crystal & symmetry & case & theory & remark & result \\
\hline
N1 Ti1 & Fm$\bar{3}$m & V_N–Ar complex, Ar with 6 Ti and 12 N neighbors & RPBE on rescaled r2SCAN geometries & not checked against measurements; the small cell strains the interstitial, raising its energy & interstitial Ar–vacancy binding energy without zero-point correction (positive = attractive) 5.88 eV; Ar–vacancy binding energy (relative to interstitial Ar, positive for attraction, with r2SCAN ZPE correction) 5.88 eV \\
perovskite SrTiO3 with 1 Al for Ti and 1 interstitial H in 8 formula units & - & lowest arrangement found, stress-free, space group P1, pseudocubic axes a ≤ b ≤ c & LDA & the same calculation in PBEsol on the r2SCAN+rVV10 structure missed its lab check & ε$_∞$ along a 5.80; bb component of the electronic dielectric tensor 5.74; high-frequency dielectric constant along c 5.91 \\
Y impurity replacing Hf at the 180° DW on (100) in the polar o-phase (Pca2_1) of Hf$_{0.5}$Zr$_{0.5}$O$_2$ & - & with the tetragonal pattern reversed and the polar layers in register, cations ordered in planes that alternate along c, charge -1, defect at (0, 0, 0) of the non-polar parent's cell, one defect per 51 Å² of wall, wall moving with oxygen crossing the cation plane & LDA on r2SCAN+rVV10 geometries & not checked against measurements & E$_b$ of the pristine domain wall (same wall area) 0.138 eV \\
α-cristobalite SiO$_2$(101) surface with 4.9 single silanol groups per nm² & - & C atom (in a molecule with no bond to the surface; bonded to H and 2 C; one of 4 alike) of intact adsorbed benzotriazole, adsorbate coverage of 0.61 per nm² & HSE06 ΔSCF on r2SCAN+rVV10 geometries & its lab check passed, but had no case like this & BE(C 1s) relative to E$_{vac}$ of the surface prior to adsorption (single-line experimental calibration) 290.63 eV \\
gas-phase reaction [Ba(NMe2)2]2 → 2 Ba(NMe2)2 & - & - & ωB97M(2)//PBE0-D3(BJ) & not checked against measurements & dissociation enthalpy at 298 K 226.6 kJ mol⁻¹ \\
hydroxylated α-Al2O3(0001), with 15.3 bridging OH per nm² & - & band of the bend of OH bonded to two Al (the higher in wavenumber of 2 such; one mode per cell) at the reacting site before the step O-H* + SiH2Cl2 → O-SiH2Cl* + HCl, 1.4 nm² cell & r2SCAN+rVV10 & not checked against measurements & infrared band strength per cell for out-of-plane polarisation 1.6 km/mol \\
the reaction SiCl* → Cl* + Si* on Si-terminated C54-TiSi2(111) & - & - & RPBE//rev-vdW-DF2 & not checked against measurements; the surface itself rearranges & ΔE$_r$ (each adsorbed species calculated separately) 0.04 eV \\
amorphous HfO2 with 6.7 F per nm² & - & reaction Hf(acac)4* → Hf vacancy + Hf(acac)4(g) at a top Hf atom (originally bonded to 5 F and 1 O), 1.19 nm² cell & ωB97M-V//r2SCAN+rVV10 & not checked against measurements; a state may be metastable; crowded by its periodic images; one patch of a glass that a learned potential made; the surface is metastable, as it has a lower form & energy cost of releasing the etch product from the surface into the gas phase 5.09 eV \\
aqueous conversion of [Zn(C5H7O2)(OH)(H2O)3] (octahedral, singlet, ligand bound by 2 carbonyl O) to [Zn(C5H7O2)(OH)(H2O)] (tetrahedral, singlet, ligand bound by 2 carbonyl O) & - & balanced by liquid water; ligand, in any protonation state: acetylacetonate & ωB97M-V/SMD//B3LYP-D4 with no outer waters & not checked against measurements & Gibbs energy change under standard-state conditions at 25 °C -13.5 kJ mol⁻¹ \\
gas-phase reaction Al(CH3)2Cp → Al(cyclo[CCHCHCHCH])(CH3) + CH4 & - & - & ωB97M(2)//PBE0-D3(BJ) & the same calculation in ωB97M-V missed its lab check on main-group barriers & ΔH‡_298 (single step) 282.3 kJ mol⁻¹ \\
a Si dangling bond (backed by two N and one O) near the interface of Si4O5N2 on Si(001) & - & 1.9 Å into the amorphous Si4O5N2 from interface 1 & HSE06 & one site in one model & net spin polarization N↑ − N↓ in charge state -1 0.00 Bohr magnetons; length of the shortest bond formed by the Si atom, with O, charge state -1 1.706 Å; IAO charge of the Si atom, charge state -1 0.73 e \\
rutile cell of 8 TiO$_2$ formula units with 1 Ti replaced with Pb and 1 O atom removed & - & energetically most favorable arrangement found, stress-free monoclinic cell (Cm), referred to ideal rutile axes with a ≤ b & LDA & not checked against measurements; the rutile cell is partly reconstructed & a-axis length 4.624 Å; b 4.624 Å; c lattice parameter 2.945 Å; formula-unit volume 31.45 Å³; largest cell-angle deviation Δθ$_{max}$ from 90° 2.5 degrees \\
gas-phase reaction Al(N(CH3)2)2Br → Al(N(CH3)2)(CH3N)Br + CH3 & - & - & RPBE//PBE0-D3(BJ) & not checked against measurements & reaction enthalpy at 298 K 310.4 kJ mol⁻¹ \\
adlayer of dmap on Al-terminated θ-CuAl2(001) & - & 1.83 nm² cell, dmap: 1-dimethylamino-2-propoxide & rev-vdW-DF2 & lies above a mixture of thinner and denser layers in rev-vdW-DF2 & φ (coverage 3.3 nm⁻²) 2.36 eV; mean atoms-in-molecules (Bader) net charge per adsorbate at 3.3 per square nanometre -0.98 e \\
Al5W & P6322 & 0.2 at.% excess Al & PBEsol + dilute-defect thermodynamics & the same calculation in r2SCAN missed its lab check on diffusion in compounds; a lower path may exist; may depend on the cell's size & c-axis effective activation energy for diffusion mediated by W interstitials at 300 °C, E$_f$ + E$_m$ 8.16 eV \\
F-decorated O vacancy near the interface of amorphous HfO$_2$ on amorphous In$_3$GaZn$_2$O$_8$ & - & in the amorphous In$_3$GaZn$_2$O$_8$, 2.9 Å away from interface 1 & HSE06 & one site in one model; includes a wider rearrangement of the stack; a lower structure may be missing; not checked against measurements & energy gain on capture of a free F atom (positive if bound), Fermi level at the a-In$_3$GaZn$_2$O$_8$ valence band maximum 2.45 eV; E$_{bind}$ of F (isolated-atom reference, positive = stable against loss of the atom), E$_F$ at mid-gap of amorphous In$_3$GaZn$_2$O$_8$ 3.58 eV; binding energy of F relative to a free F atom (positive if bound), Fermi level at the CBM of amorphous In$_3$GaZn$_2$O$_8$ 4.71 eV \\